a 4-atom Mo cluster on bare NiAl(110), lowest form found, unreacted with the surface by r²SCAN+rVV10 (remark: this method missed its lab check; rests on an intact structure that is metastable against reacting with the surface) -> energy to remove one atom from the cluster as an isolated adatom 2.37 eV
Cu (fcc) Σ=3 asymmetric tilt boundary, GB planes (11-1)/(-1-15), rotation axis [1-10] by DFT-PBEsol (remark: not checked against measurements; a lower structure may exist) -> interfacial work of separation 2.86 J m⁻²
free-standing (111) slab of polar orthorhombic (Pca21) ZrO2 with 8 cation layers, polar axis c, with 4 H2O taken up on each face per 46 Å² cell by one-shot HSE06 on r²SCAN+rVV10 orbitals and geometries (remark: not checked against measurements; includes the effect of the field from its faces' net charge) -> slab energy in excess of the bulk crystal and free H2O at 0 K, divided by the total area of both surfaces -0.028 J m⁻², ΔE vs. bulk m-phase (P21/c) and free H2O at 0 K 57.3 meV per cation
formation of 2 phosphorus adatoms from adsorbed P2 on silicon-terminated tetragonal MoSi2(112) by harmonic transition-state theory on optB88-vdW//rev-vdW-DF2 (remark: the same calculation in rev-vdW-DF2 missed its lab check on barriers; the surface itself rearranges) -> lg(k_fwd/s⁻¹) at 200 °C 8.6, lg(k_fwd/s⁻¹) at 300 °C 9.4, lg(k_fwd/s⁻¹) at 400 °C 9.9, log₁₀(k_−1/s⁻¹), reverse step, per site with θ = 1 for each reacting adsorbate, T = 300 °C 7.2
zinc-blende AlAs (space group F-43m), W on Al's site, charge +1, 2 unpaired electrons, no free-carrier scattering, 1e20 defects/cm³ by PBEsol (partly with r²SCAN force constants) + T-matrix and Boltzmann transport (remark: the same calculation in r2SCAN missed its lab check on dopants that give free carriers; the defect's scattering is probably a little low; leaves out scattering by the defect's spin or reorientation) -> mean defect scattering rate of 0.5 THz phonons 0.11 ns⁻¹, mean defect scattering rate of 1 THz phonons 2.8 ns⁻¹, mean defect scattering rate of 1.5 THz phonons 51 ns⁻¹, mean defect scattering rate of 2 THz phonons 120 ns⁻¹, mean defect scattering rate of 3 THz phonons 59 ns⁻¹, mean defect scattering rate of 4 THz phonons 55 ns⁻¹
single Pd adatom on free-standing monolayer h-BN with one B monovacancy under 6% biaxial tensile strain by HSE06+rVV10 on r²SCAN+rVV10 geometries (remark: not checked against measurements; leaving the opening costs more) -> E_b for penetration through the sheet, from the landing site 0.56 eV
α-cristobalite SiO2(101) with 4.9 single silanols per nm², etch step (*O)3Zr(OH) + HF(g) → (*O)3ZrF + H2O(g) (HF replacing OH; Zr in place of the reacting Si atom), 1.63 nm² cell by HSE06-D3(BJ)//r²SCAN+rVV10 (remark: r2SCAN+rVV10 missed its lab check on barriers; a barrierless path may exist; a higher saddle may lie on the way; the saddle covers only a later part of the step; the saddle covers only part of the step) -> E_a,rev (from adsorbed products) 0.05 eV
a-InGaZnO4 obtained at a quenching rate of 270 K ps⁻¹, Zn atom (bonded to 4 O at 1.89 to 1.99 Å), defect-free, quenched sample 2 by r²SCAN with semicore states (remark: such values missed their lab check; a learned potential made the glass) -> ⁶⁷Zn C_Q 21.8 MHz